BaBi2O6 (Fddd) was studied in MACE-MPA-0 (machine-learned potential), where its lowest optical phonon frequency at Γ (imaginary shown as negative) equals 42.37 cm^-1.
Within HSE06+D3(BJ), a sheet of Ta2CSb2 (R-3m) (2 layers) (remark: doubtful) is found to have an E_vac − EF of 4.45 eV.
Within PBEsol, a (010) film of ordered Hg0.75Zn0.25S (roughly 8 angstroms thick, using the ordered phase's crystallographic axes) is found to have an IP of 5.69 eV.
A neutral W-on-Ru antisite (site 1 of 3) in WMo2Ru5 (Fmm2) (periodic cell with 32 atoms) was studied in HSE06, where its density of electronic states g(E) within roughly 0.4 eV on either side of the Fermi level equals 0.698 states/eV per atom.